L12 CrPt3, Cr-site Zr (Zr_Cr), 1 in 8 | DFT (PBEsol) | density of states within about 0.4 eV of the Fermi energy 1.037 states/eV per atom | spin polarization near the Fermi level 59.33 % | net spin magnetisation per cell 18.74 μ_B | largest local spin magnetic moment μ_spin 2.811 μ_B
Mn10FeOs (P1) | r2SCAN meta-GGA | density of states within about 0.4 eV of the Fermi energy 1.243 states/eV per atom | mixing energy relative to Mn5Fe and Mn5Os in the Cm structure -5.502 meV/atom
Ir5Sn7 (I4mm), Ru substituting for Ir (9-fold site), 1 in 15 | r²SCAN+rVV10 | density of states within about 0.4 eV of the Fermi energy 0.374 states/eV per atom
Ti4GaGe7 (C2, #5) | SOGGA | density of states within about 0.4 eV of the Fermi energy 0.293 states/eV per atom